1. Ga4Ni3Y2Zn [P-4m2, no. 115], neutral missing Ni atom (5-fold site), cell size N_atoms = 30: r2SCAN+rVV10 density of electronic states g(E) within roughly 0.4 eV on either side of the Fermi level 0.583 states/eV per atom
2. CMn6N2 [P-31m, no. 162], neutral interstitial N, cell size N_atoms = 27: HSE06 density of electronic states g(E) within roughly 0.4 eV on either side of the Fermi level 0.341 states/eV per atom, spin polarisation of the electronic states near the Fermi level -14.55 %, net spin magnetic moment per cell 52.05 Bohr magnetons, highest spin moment of any atom 2.974 Bohr magnetons